Crystal, Space group, Method, Volume [Å³/atom]
monoclinic Cu3TiTa3O11, C2, r2SCAN, 12